DFT results

the reactant complex of the gas-phase protolysis RhCl(PF3)2 + HCOOH → Rh(HCOO)(PF3)2 + HCl, singlet
functional: ωB97X-D3(BJ)
H-Cl bond distance (bond that forms during the reaction): 1.94 Å
H–Cl Mayer BO (bond made in the reaction): 0.20